Compound, Symmetry, Case, Method, Remark, Surface energy [J/m2]
Bi3PTe2Br2(01-15), "R3m, #160", -, r2SCAN+rVV10, -, 0.47
Sr2LaAlO5(111), "P21/c, #14", -, r2SCAN meta-GGA, -, 1.07
Cs3GaOS2(001), "P21/c, #14", -, r2SCAN meta-GGA, -, 0.27
AgPbBi3Te3(221), "Pm-3m, #221", -, r2SCAN+rVV10, perhaps lowered by a distortion, 0.44
Ca3Cu2Zn2Sb4(0001), "P-3m1, #164", -, r2SCAN meta-GGA, -, 0.34
Na2BaO, P4/nmm, (110) surface, r2SCAN meta-GGA, -, 0.27
ordered GaSe0.5S0.5(0001), "P63mc, #186", -, r2SCAN+rVV10, -, 0.13
NaLiSn2Br3Cl3, R3, (02-21) surface, r2SCAN+rVV10, -, 0.24
La3Ni2B2N3(112), "I4/mmm, #139", NSP calculation, r2SCAN meta-GGA, -, 0.98
HgIn4P4S(11-23), "R3m, #160", -, r2SCAN+rVV10, -, 0.83
ZnGa2O4(10-10), "R-3, #148", -, r2SCAN meta-GGA, -, 1.04
ordered Cd0.5Zn0.5S(210), "Pna21, #33", -, r2SCAN+rVV10, -, 0.59
ordered MoGe0.5Si0.5(20-21), "P-6m2, #187", -, r2SCAN meta-GGA, -, 1.85
Ag5Pb2O6(11-21), "P-31m, #162", -, r2SCAN meta-GGA, -, 0.64
Sr4Ge3N2(100), "P21/m, #11", -, r2SCAN+rVV10, -, 0.79
Ca6BiS2ClF10(001), "I4mm, #107", -, r2SCAN+rVV10, -, 0.22
Mg2SnGeP4, I-4, (102) surface, r2SCAN meta-GGA, -, 0.83
MgFeScO4, P4122, (111) surface, r2SCAN+U, -, 1.70
BaFe2As2(105), "I4/mmm, #139", -, r2SCAN meta-GGA, -, 0.75
ScHfAu2(110), "Fm-3m, #225", -, r2SCAN meta-GGA, -, 1.34
ordered Cd0.5Zn0.5O(010), "Pmn21, #31", -, r2SCAN meta-GGA, -, 1.01
Bi12SiO20(130), "I-4, #82", -, r2SCAN meta-GGA, -, 0.39
YThO2N(11-20), "P3m1, #156", -, r2SCAN meta-GGA, -, 1.28
Li2Ag4Te3(0001), "P-3m1, #164", -, r2SCAN+D4, -, 0.30
Li2Bi2Nb2O9, P-3c1, (0001) surface, r2SCAN meta-GGA, -, 0.04
Ga6O3N4(010), "Imm2, #44", -, r2SCAN meta-GGA, -, 1.09
chalcopyrite BeSiP2(110), -, -, r2SCAN+rVV10, -, 1.36
Ca6La6ScGa12Hf6SbO48(10-10), "R-3, #148", -, r2SCAN meta-GGA, -, 1.47
Cr3C2N(11-20), "P-62m, #189", NSP calculation, r2SCAN meta-GGA, -, 3.23
BiCuO2, Pbca, (100) surface, r2SCAN+U, -, 0.09
ordered ZnI2.5Cl0.5(010), "Pmma, #51", -, r2SCAN meta-GGA, -, 0.05
Ta4O, I4/mmm, (114) surface, DFT (PBEsol), -, 2.25